{"formula": "3C polytype of SiC (F-43m) in which vanadium substitutes for 1.56% of the silicon atoms (7.6×10²⁰ dopants per cm³)", "case": "regular array of uncharged dopant atoms, r2SCAN-optimized cell of the undoped host, site point group -42m", "xc": "r2SCAN meta-GGA", "remark": "not checked against measurements; another form is close in energy, and other methods may prefer it", "average bond length around V [angstrom]": 1.965, "displacement of the V atom from its ideal lattice site [angstrom]": 0.00, "magnetic moment per dopant atom [μB]": 1, "avg. NN bond length of the replaced host atom (undoped) [angstrom]": 1.887, "mean linear strain ε_lin if the fixed-cell constraint were released [%]": 0.099, "linear lattice dilation per unit dopant density [Å3]": 1.31}